NaMgVO4 (Cmcm) (temperature: 300, mass of: Na, mass: 6.9) was studied in Boltzmann equation in r²SCAN, with Na's mass set to 6.9, where its average lattice thermal conductivity at room temperature (BTE, r2SCAN) with the atomic mass of one element changed equals 3.12 W/mK, its maximum directional κL at room temperature from the r2SCAN phonon Boltzmann transport equation with one element's mass modified equals 3.23 W/mK, its lattice thermal conductivity along the least conductive direction at room temperature (BTE, r2SCAN, one element's atomic mass modified) equals 3.02 W/mK, its r2SCAN-BTE phonon thermal conductivity anisotropy factor (highest/lowest direction) at room temperature after changing the atomic mass of one element equals 1.07, its isotopically pure average lattice thermal conductivity at room temperature (r2SCAN, BTE, one element's mass changed) equals 3.13 W/mK and its mean relative phonon linewidth at room temperature (BTE, r2SCAN, one element's mass changed) equals 5.0 %.
BaCaNb4O8 (P2_1/m) (temperature: 300, mass of: Ba, mass: 40.1) was studied in Boltzmann equation in r²SCAN, with Ba's mass set to 40.1, where its average lattice thermal conductivity at room temperature (BTE, r2SCAN) with the atomic mass of one element changed equals 22.40 W/mK, its maximum directional κL at room temperature from the r2SCAN phonon Boltzmann transport equation with one element's mass modified equals 30.46 W/mK, its lattice thermal conductivity along the least conductive direction at room temperature (BTE, r2SCAN, one element's atomic mass modified) equals 8.96 W/mK, its r2SCAN-BTE phonon thermal conductivity anisotropy factor (highest/lowest direction) at room temperature after changing the atomic mass of one element equals 3.40, its isotopically pure average lattice thermal conductivity at room temperature (r2SCAN, BTE, one element's mass changed) equals 22.57 W/mK and its mean relative phonon linewidth at room temperature (BTE, r2SCAN, one element's mass changed) equals 0.5 %.
Within Boltzmann equation in r²SCAN, with Fr's mass set to 133, FrUTaO6 (Pnma) (temperature: 300, mass of: Fr, mass: 133.0) is found to have an average lattice thermal conductivity at room temperature (BTE, r2SCAN) with the atomic mass of one element changed of 1.73 W/mK, a maximum directional κL at room temperature from the r2SCAN phonon Boltzmann transport equation with one element's mass modified of 1.78 W/mK, a lattice thermal conductivity along the least conductive direction at room temperature (BTE, r2SCAN, one element's atomic mass modified) of 1.66 W/mK, a r2SCAN-BTE phonon thermal conductivity anisotropy factor (highest/lowest direction) at room temperature after changing the atomic mass of one element of 1.07, an isotopically pure average lattice thermal conductivity at room temperature (r2SCAN, BTE, one element's mass changed) of 1.73 W/mK and a mean relative phonon linewidth at room temperature (BTE, r2SCAN, one element's mass changed) of 3.4 %.
delafossite YCuO2 (R-3m) (temperature: 300, grain: 20, mass of: Cu, mass: 23.0) was studied in Boltzmann equation in r²SCAN, with Cu's mass set to 23, where its average lattice thermal conductivity at room temperature (BTE, r2SCAN) with the atomic mass of one element changed equals 22.20 W/mK, its maximum directional κL at room temperature from the r2SCAN phonon Boltzmann transport equation with one element's mass modified equals 24.50 W/mK, its lattice thermal conductivity along the least conductive direction at room temperature (BTE, r2SCAN, one element's atomic mass modified) equals 21.05 W/mK, its r2SCAN-BTE phonon thermal conductivity anisotropy factor (highest/lowest direction) at room temperature after changing the atomic mass of one element equals 1.16, its isotopically pure average lattice thermal conductivity at room temperature (r2SCAN, BTE, one element's mass changed) equals 22.28 W/mK and its mean relative phonon linewidth at room temperature (BTE, r2SCAN, one element's mass changed) equals 1.6 %.
delafossite CuRhO2 (R-3m) (temperature: 300, mass of: Cu, mass: 7.0) was studied in Boltzmann equation in r²SCAN, with Cu's mass set to 7, where its average lattice thermal conductivity at room temperature (BTE, r2SCAN) with the atomic mass of one element changed equals 102.62 W/mK, its maximum directional κL at room temperature from the r2SCAN phonon Boltzmann transport equation with one element's mass modified equals 116.41 W/mK, its lattice thermal conductivity along the least conductive direction at room temperature (BTE, r2SCAN, one element's atomic mass modified) equals 75.03 W/mK, its r2SCAN-BTE phonon thermal conductivity anisotropy factor (highest/lowest direction) at room temperature after changing the atomic mass of one element equals 1.55, its isotopically pure average lattice thermal conductivity at room temperature (r2SCAN, BTE, one element's mass changed) equals 102.84 W/mK and its mean relative phonon linewidth at room temperature (BTE, r2SCAN, one element's mass changed) equals 0.6 %.
BaSr3Cu8O16 (Cmmm) (temperature: 300, mass of: Ba, mass: 87.6) was studied in Boltzmann equation in r²SCAN, with Ba's mass set to 87.6, where its average lattice thermal conductivity at room temperature (BTE, r2SCAN) with the atomic mass of one element changed equals 11.25 W/mK, its maximum directional κL at room temperature from the r2SCAN phonon Boltzmann transport equation with one element's mass modified equals 27.19 W/mK, its lattice thermal conductivity along the least conductive direction at room temperature (BTE, r2SCAN, one element's atomic mass modified) equals 2.71 W/mK, its r2SCAN-BTE phonon thermal conductivity anisotropy factor (highest/lowest direction) at room temperature after changing the atomic mass of one element equals 10.03, its isotopically pure average lattice thermal conductivity at room temperature (r2SCAN, BTE, one element's mass changed) equals 11.40 W/mK and its mean relative phonon linewidth at room temperature (BTE, r2SCAN, one element's mass changed) equals 1.8 %.
Within Boltzmann equation in r²SCAN, with Mg's mass set to 65.4, spinel MgRh2O4 (Fd-3m) (temperature: 300, grain: 20, mass of: Mg, mass: 65.4) is found to have an average lattice thermal conductivity at room temperature (BTE, r2SCAN) with the atomic mass of one element changed of 49.43 W/mK, a maximum directional κL at room temperature from the r2SCAN phonon Boltzmann transport equation with one element's mass modified of 49.43 W/mK, a lattice thermal conductivity along the least conductive direction at room temperature (BTE, r2SCAN, one element's atomic mass modified) of 49.43 W/mK, a r2SCAN-BTE phonon thermal conductivity anisotropy factor (highest/lowest direction) at room temperature after changing the atomic mass of one element of 1.00, an isotopically pure average lattice thermal conductivity at room temperature (r2SCAN, BTE, one element's mass changed) of 52.84 W/mK and a mean relative phonon linewidth at room temperature (BTE, r2SCAN, one element's mass changed) of 0.3 %.
Within Boltzmann equation in r²SCAN, with Sb's mass set to 72.6, Zn2GaSbN4 (Pc) (temperature: 300, mass of: Sb, mass: 72.6) is found to have an average lattice thermal conductivity at room temperature (BTE, r2SCAN) with the atomic mass of one element changed of 55.66 W/mK, a maximum directional κL at room temperature from the r2SCAN phonon Boltzmann transport equation with one element's mass modified of 59.90 W/mK, a lattice thermal conductivity along the least conductive direction at room temperature (BTE, r2SCAN, one element's atomic mass modified) of 51.95 W/mK, a r2SCAN-BTE phonon thermal conductivity anisotropy factor (highest/lowest direction) at room temperature after changing the atomic mass of one element of 1.15, an isotopically pure average lattice thermal conductivity at room temperature (r2SCAN, BTE, one element's mass changed) of 58.78 W/mK and a mean relative phonon linewidth at room temperature (BTE, r2SCAN, one element's mass changed) of 0.7 %.